{"compound": "scandium-doped wurtzite AlN (16.7% of cation sites)", "system": "no applied stress, one SQS realization with cell contents Al40Sc8N48, uniformly poled (one domain)", "method": "DFT (LDA)", "piezoelectric constant d33 [pm/V]": 12.9, "piezoelectric constant d31 [pm/V]": -4.9, "piezoelectric constant d15 [pm/V]": -3.0, "piezoelectric constant d33,f of a clamped film (along c) [pm/V]": 8.10}
{"compound": "surface reaction MoO2Br2_ads → MoO2Br_ads + Br_ads on Mo(110) with 6.2 × 10¹⁴ cm⁻² of preadsorbed O", "system": "supercell area of 1.12 nm²", "method": "harmonic transition-state theory on optB88-vdW//rev-vdW-DF2", "remark": "the same calculation in rev-vdW-DF2 missed its lab check on clean surfaces' barriers; the layer rearranges into a higher form than its reference, and a lower one may exist; it may split as it lands; may be too fast, as any rise to the separated fragments isn't counted", "log10 of the forward rate constant in s⁻¹ (200 °C)": 8.5, "log10 of the forward rate constant in s⁻¹ (300 °C)": 9.2, "log10 of the forward rate constant in s⁻¹ (400 °C)": 9.6}
{"compound": "α-quartz SiO2", "space_group": "P3221", "system": "vacancy of Si next to interstitial H, charge -1, C1 symmetry, local vibrational mode: the 2nd highest of 3, in a phonon gap", "method": "RPBE at r2SCAN's lattice", "remark": "its lab check passed, but had no case like this; may depend on the cell's size and k-points", "harmonic wavenumber [cm-1]": 989}
{"compound": "Ti5Si3 (pentatitanium trisilicide)", "space_group": "P63/mcm", "system": "Mo_Si, chemical-potential range limited by precipitation of the pure elements or by vacancies forming spontaneously, without other compounds as competing phases", "method": "PBEsol on r2SCAN geometries", "remark": "not checked against measurements", "solution energy (Ti-rich, Mo from bulk Mo) [eV]": 0.97, "solution energy (Si-rich, Mo from bulk Mo) [eV]": 3.21}